At the r2SCAN level, Co2BaO6 (P-31m, No. 162) shows a density ρ of 4.916 g/cc, an average nearest-neighbour interatomic distance of 1.916 Å, a unit-cell edge length a of 4.873 Å, a c-axis length of 5.767 Å and an average nearest-neighbor distance around Co (CN = 6) of 1.824 Å. At the HSE06 level, Au2AgSb2Sn (P-4m2, No. 115) shows a theoretical bandgap of 0.0 eV. At the r2SCAN level, Ti2CSi MAX phase (+1.5% isotropic strain within the (0001) plane) shows a lowest zone-center optical phonon frequency (negative if imaginary) of 119.0 cm^-1. According to PBEsol, LiCa2PSe (P4/mmm) (-4.5% biaxial strain in the (001) plane) (remark: doubtful) has a one-third of the trace of the high-frequency dielectric tensor of 7.429 and an orientationally averaged refractive index in the long-wavelength limit of 2.726. According to rVV10, NbZrHfTe6 (P3m1, No. 156) (+1.6% biaxial strain parallel to (0001), zero out-of-plane strain) has a lowest zone-center optical phonon frequency (negative if imaginary) of 18.74 cm^-1. At the HSE06 level, Ba2Zn (I4/mcm) shows a formation enthalpy of -0.1 eV/atom. At the r2SCAN level, Hf2N2Se (P6_3/mmc, No. 194) shows a formation enthalpy of -1.9 eV/atom. According to GAM, Ba4P2ClBr (P2/m, No. 10) (remark: without LO-TO splitting) has a highest optical phonon frequency at Γ of 230 cm^-1.